Calculated properties

We ran HSE06 on a (010) slab of Na$_2$Cu$_2$CrTe$_4$ (space group C2/m) (5.9 Å film) and found that its ionisation energy is 4.9 eV. We ran LDA on the (100) surface of MgZn4Se5 (space group I-4) (13.5 Å film) and found that its ionisation energy is 5.8 eV.